Simulation summary

Ta3B2 in P4/mbm, holes
functional: r2SCAN + spin-orbit coupling
remark: The undoped crystal's own electrons and holes change the coefficient by 10 μV/K or more up to 10²¹ per cm³ at 300 K, up to 10²¹ at 600 K and up to 10²¹ at 900 K, and the second set's often at heavier doping and lower temperature too. Those values hang on the overlap, and on giving electrons and holes the same relaxation time. r2SCAN can close a real gap
Seebeck coefficient at 300 K (doping 1e+18 per cm³): 5 μV/K
Seebeck coefficient at 300 K (doping 1e+19 per cm³): 5 μV/K
Seebeck coefficient at 300 K (doping 1e+20 per cm³): 5 μV/K
Seebeck coefficient at 300 K (doping 1e+21 per cm³): 4 μV/K